First-principles data

| Compound | Case | Functional | Remark | Result |
|---|---|---|---|---|
| InGaZnO4 quenched into the amorphous state at 270 K ps⁻¹ | Zn atom (bonded to 3 O; to 4 O without the defect; 2.53 Å from the defect) at an O vacancy (charge 0; the missing O was bonded to 1 In, 1 Ga and 2 Zn; nearest metals Ga at 1.5 Å, In at 1.9 Å, Zn at 2.2 Å, Zn at 2.5 Å and In at 3.5 Å) | HSE06 on r²SCAN geometries | such values missed their lab check; a learned potential made the glass | nuclear quadrupole coupling constant C_Q of ⁶⁷Zn 50.5 MHz |
| amorphous In-Ga-Zn oxide (In:Ga:Zn = 3:1:1) | Zn atom (bonded to 4 O; 3.71 Å from the defect) at an O vacancy holding two H (charge +2; as one H on metal and a hydroxyl; the missing O was bonded to 3 In and 1 Ga; nearest metals Ga at 1.7 Å, In at 2.3 Å, In at 2.6 Å, In at 2.9 Å and In at 3.3 Å) | r2SCAN | such values missed their lab check; a learned potential made the glass | nuclear quadrupole coupling constant C_Q of ⁶⁷Zn 35.7 MHz; η (EFG) 0.67 |
| amorphous phase of In-Ga-Zn-O with 1:1:4 cation stoichiometry | Zn atom (bonded to 4 O; 3.66 Å from the defect) at an O vacancy holding one H (charge -1; as H on metal; the missing O was bonded to 2 Ga and 1 Zn; nearest metals Ga at 1.8 Å, Zn at 1.9 Å, Ga at 2.7 Å, Ga at 3.1 Å and Ga at 3.4 Å) | LAK on r²SCAN geometries | such values missed their lab check; a learned potential made the glass; it may ionize in a larger cell; metals trap two of the electrons, and in HSE06 such forms are almost never as stable as charge +1 | nuclear quadrupole coupling constant C_Q of ⁶⁷Zn 23.1 MHz |
| amorphous InZnO_x (In/Zn = 1/2) | Zn atom (bonded to 4 O at 1.92 to 2.10 Å), quenched, defect-free, sample ID 2 | LAK on r²SCAN geometries | such values missed their lab check; a learned potential made the glass | nuclear quadrupole coupling constant C_Q of ⁶⁷Zn 25.2 MHz |
| amorphous phase of In-Ga-Zn-O with 5:1:6 cation stoichiometry | Zn atom (bonded to 4 O; 3.66 Å from the defect) at interstitial H (charge +1; as a hydroxyl; nearest metals Zn at 2.5 Å, Zn at 2.6 Å, In at 2.6 Å, In at 2.6 Å and In at 2.8 Å) | HSE06 on r²SCAN geometries | such values missed their lab check; a learned potential made the glass; the sign means little, as η is near 1 | nuclear quadrupole coupling constant C_Q of ⁶⁷Zn -23.0 MHz |
| amorphous phase of In-Ga-Zn-O with 1:2:1 cation stoichiometry | Zn atom (with a share of the trapped electrons; neighbours O at 2.00, 2.02 and 2.14 Å; nearest metal Ga at 2.45 Å; 2.73 Å from the defect) at interstitial H (charge -1; as a hydroxyl; nearest metals Ga at 2.5 Å, Ga at 2.6 Å, Ga at 2.6 Å, Ga at 2.6 Å and In at 2.6 Å) | HSE06 on r²SCAN geometries | such values missed their lab check; a learned potential made the glass; metals trap two of the electrons, and in HSE06 such forms are almost never as stable as charge +1 | nuclear quadrupole coupling constant C_Q of ⁶⁷Zn -26.9 MHz; η (EFG) 0.80 |
| amorphous phase of In-Ga-Zn-O with 5:1:3 cation stoichiometry | Zn atom (with a share of the trapped electrons; neighbours O at 2.03, 2.03 and 2.07 Å; nearest metal In at 2.62 Å; 2.39 Å from the defect) at interstitial H (charge -1; as a hydroxyl; nearest metals Zn at 2.4 Å, In at 2.6 Å, Zn at 2.6 Å, In at 2.7 Å and Zn at 2.9 Å) | r2SCAN | such values missed their lab check; a learned potential made the glass; it may ionize in a larger cell; metals trap two of the electrons, and in HSE06 such forms are almost never as stable as charge +1; includes a lasting rearrangement of the glass | nuclear quadrupole coupling constant C_Q of ⁶⁷Zn 22.3 MHz; η (EFG) 0.35 |
| amorphous phase of In-Ga-Zn-O with 2:1:1 cation stoichiometry | Zn atom (neighbours O at 1.83, 1.87, 1.96 and 2.31 Å; nearest metal Zn at 2.80 Å; 2.4 Å from the defect) at interstitial H (charge +1; as a hydroxyl; nearest metals Zn at 2.4 Å, Ga at 2.5 Å, In at 2.7 Å, Zn at 2.8 Å and Ga at 3.1 Å) | r2SCAN | such values missed their lab check; a learned potential made the glass; the sign means little, as η is near 1 | nuclear quadrupole coupling constant C_Q of ⁶⁷Zn 43.2 MHz; η (EFG) 0.88 |
| amorphous GaZnO_x (Ga/Zn = 1/2) | Zn atom (bonded to 4 O; 2.12 Å from the defect) at an O vacancy (charge +2; the missing O was bonded to 4 Zn; nearest metals Zn at 2.1 Å, Zn at 2.4 Å, Zn at 2.5 Å, Zn at 2.9 Å and Ga at 3.0 Å) | r2SCAN | such values missed their lab check; a learned potential made the glass; includes a lasting rearrangement of the glass; the sign means little, as η is near 1 | nuclear quadrupole coupling constant C_Q of ⁶⁷Zn 22.8 MHz; η (EFG) 0.90 |
| amorphous phase of In-Ga-Zn-O with 1:1:2 cation stoichiometry | Zn atom (bonded to 4 O; 3.47 Å from the defect) at an O vacancy holding one H (charge +1; as H on metal; the missing O was bonded to 1 In, 1 Ga and 2 Zn; nearest metals Zn at 1.9 Å, Ga at 1.9 Å, In at 2.2 Å, Zn at 2.4 Å and In at 3.4 Å) | LAK on r²SCAN geometries | such values missed their lab check; a learned potential made the glass | nuclear quadrupole coupling constant C_Q of ⁶⁷Zn 28.1 MHz |
| amorphous InZnO_x (In/Zn = 1/1) | Zn atom (bonded to 4 O at 1.94 to 2.02 Å), quenched, defect-free, sample ID 4 | r2SCAN | such values missed their lab check; a learned potential made the glass | nuclear quadrupole coupling constant C_Q of ⁶⁷Zn -14.4 MHz; η (EFG) 0.63 |
| amorphous InZnO_x (In/Zn = 1/5) | Zn atom (bonded to 5 O; 3.92 Å from the defect) at an O vacancy holding one H (charge -1; as H on metal; the missing O was bonded to 1 In and 3 Zn; nearest metals Zn at 1.8 Å, Zn at 2.2 Å, In at 2.3 Å, Zn at 2.5 Å and Zn at 3.1 Å) | HSE06 on r²SCAN geometries | such values missed their lab check; a learned potential made the glass; it may ionize in a larger cell; metals trap two of the electrons, and in HSE06 such forms are almost never as stable as charge +1 | nuclear quadrupole coupling constant C_Q of ⁶⁷Zn 31.4 MHz |
| amorphous phase of In-Ga-Zn-O with 2:1:3 cation stoichiometry | Zn atom (bonded to 4 O; to 5 O without the defect; 2.44 Å from the defect) at an O vacancy holding two H (charge +2; as one H on metal and a hydroxyl; the missing O was bonded to 1 In and 2 Zn; nearest metals Zn at 1.9 Å, In at 2.2 Å, Zn at 2.4 Å, In at 3.1 Å and Zn at 3.6 Å) | LAK on r²SCAN geometries | such values missed their lab check; a learned potential made the glass | nuclear quadrupole coupling constant C_Q of ⁶⁷Zn 52.8 MHz |
| amorphous phase of In-Ga-Zn-O with 1:3:6 cation stoichiometry | Zn atom (bonded to 5 O; 3.30 Å from the defect) at an O vacancy holding two H (charge +2; as one H on metal and a hydroxyl; the missing O was bonded to 1 In, 1 Ga and 1 Zn; nearest metals Ga at 2.1 Å, Zn at 2.5 Å, In at 2.7 Å, Zn at 3.3 Å and Ga at 3.5 Å) | r2SCAN | such values missed their lab check; a learned potential made the glass | nuclear quadrupole coupling constant C_Q of ⁶⁷Zn 22.3 MHz; η (EFG) 0.22 |
| amorphous GaZnO_x (Ga/Zn = 1/1) | Zn atom (bonded to 3 O; to 4 O without the defect; 2.84 Å from the defect) at interstitial H (charge -1; as a hydroxyl; nearest metals Ga at 2.5 Å, Ga at 2.5 Å, Zn at 2.5 Å, Zn at 2.6 Å and Zn at 2.8 Å) | r2SCAN | such values missed their lab check; a learned potential made the glass; metals trap two of the electrons, and in HSE06 such forms are almost never as stable as charge +1 | nuclear quadrupole coupling constant C_Q of ⁶⁷Zn 33.7 MHz; η (EFG) 0.65 |
| amorphous GaZnO_x (Ga/Zn = 2/1) | Zn atom (bonded to 4 O; to 5 O without the defect; 3.15 Å from the defect) at an O vacancy holding one H (charge -1; as H on metal; the missing O was bonded to 3 Ga; nearest metals Ga at 1.9 Å, Ga at 1.9 Å, Ga at 2.3 Å, Zn at 3.2 Å and Ga at 3.3 Å) | r2SCAN | such values missed their lab check; a learned potential made the glass; metals trap two of the electrons, and in HSE06 such forms are almost never as stable as charge +1 | nuclear quadrupole coupling constant C_Q of ⁶⁷Zn -22.0 MHz; η (EFG) 0.49 |